Computed values

1. monoclinic HfO2(-111) hydroxylated to 2.3 bridged and 2.3 terminal OH groups/nm², surface O atom (bonded to 3 Hf, and to Si of the adsorbate; 1.4 Å below the adsorbate-free surface's top heavy atom) beside the adsorbed product of the step O-H* + SiH3(NSi2H6) → O-SiH3* + disilazane, surface concentration Γ = 0.76 nm⁻²: HSE06 ΔSCF on r2SCAN+rVV10 geometries (remark: its lab check passed, but had no case like this; the product may have lower forms) O 1s core-level binding energy (CLBE, from the surface's pre-adsorption vacuum level, aligned to one measured peak) 535.80 eV, ΔEB(O 1s) relative to the substrate line 0.61 eV
2. protolytic elimination of HCl from SiCl2I2 + HI to form SiClI3 in the gas phase: r2SCAN-D4//ωB97X-D3(BJ) H(products) − H(reactants) at 298 K 16.9 kJ/mol
3. F-terminated α-Al2O3(0001) (10.2 F/nm²), reaction Al(THF)2* + 3 F* → Al vacancy + AlF3(THF)2(g) at a top Al atom (originally bonded to 3 F and 3 O), reconstructed surface, 1.37 nm² cell: ωB97M-V//r2SCAN+rVV10 (remark: not checked against measurements; a state may be metastable; the surface has many rebuilt forms, and lower ones may exist) ΔE_des of the etch product 5.02 eV
4. slab of Ge(110) whose top-layer atoms are each capped with one H, etch step (*Ge)(*GeH)Ge(OH)2 + H2O(g) → (*GeH)Ge(OH)3 + *GeH (H2O breaking the Ge-Ge back bond; once the site has reacted with 1 H2O), 1.36 nm² surface cell: rev-vdW-DF2//r2SCAN+rVV10 (remark: r2SCAN+rVV10 missed its lab check on barriers) energy barrier from the adsorbed reactants to the transition state 0.93 eV, TS energy relative to isolated reactants 0.48 eV, reverse activation energy 0.83 eV